When an O atom (in CH4GaO; bonded to H and Ga, and to Ga of the surface) of the adsorbed product of the step O-GaMe2* + H2O → O-GaMe(OH)* + CH4 (earlier: GaMe3 binds at O-H and loses Me as CH4) on amorphous InGaZnO₄ surface at a coverage of 6.9 OH per nm² (coverage 0.86 per nm²) is calculated with r2SCAN ΔSCF on r2SCAN+rVV10 geometries (remark: not checked against measurements; one small patch, and a learned potential made the glass; the surface is metastable, as it has a lower form; the product may have lower forms), the O 1s BE shift from O with 2 bonded H neighbors in H₂O vapor is -2.23 eV, the O 1s BE shift, initial-state part (reference: O bonded to 2 H in gas-phase H₂O) is 0.66 eV and the final-state contribution to the O 1s core-level shift relative to O bonded to 2 H in gas-phase H₂O is -2.89 eV.
When a complex of a Hf vacancy and an O vacancy (V_Hf–V_O) in monoclinic hafnium oxide in P2₁/c (charge -1, spin 1/2, on the O site with 3 Hf at a mean 2.08 Å, about C1 symmetry, nucleus: Hf with 7 O at 2.05 to 2.23 Å, 2.19 Å from the atom with the most spin) is calculated with DD-PBE0 on HSE06 geometries (remark: this charge is never the stable one; the isotropic part lacks core polarization), the ¹⁷⁷Hf Fermi contact hyperfine interaction is -18.9 MHz and the ¹⁷⁷Hf anisotropic hyperfine parameter b (A∥ = a + 2b) is -0.23 MHz.
When P at the Σ5 (001) twist GB in bcc Mo (substituting on the most open Mo site, one solute atom per 0.99 nm²) is calculated with DFT-r2SCAN (remark: this method missed its lab check), the ΔE_seg (bulk Mo substitutional reference, negative = exothermic segregation) is -0.65 eV.
When substitutional Ti at the Ta site 1.2 Å below the Si-terminated TaSi₂(10-12) surface is calculated with BEEF-vdW on rescaled rev-vdW-DF2 geometries (remark: the same calculation in rev-vdW-DF2 missed its lab check on pure metals), the substitutional formation energy E_form (Ti supplied by solid titanium, Ta removed to solid tantalum) is -0.37 eV and the segregation energy relative to the equivalent site 4.2 Å below the surface (negative if this site is favored) is -0.20 eV.